| Compound | Space group | Case | Functional | Remark | Result |
|---|---|---|---|---|---|
| Pt4Cu | I4/m | (110) surface, 8.6 Å film | HSE06 | doubtful: it includes the strain energy of another functional's geometry | surface energy σ 2.27 J/m² |
| In$_{4}$MnMgS$_{8}$ | R3m, no. 160 | - | SCAN+rVV10 | doubtful: the gap is so narrow that the bands may be crossed or inverted | computed bandgap 0.12 eV |
| Ge5Si | P21/m | (010) surface, 6.0 Å film, hydrogen-capped | SCAN | - | computed bandgap 1.61 eV |
| Bi2Sb2S3Te3 | Pm | sheet, 2 layers | LDA | - | electron affinity χ 4.87 eV |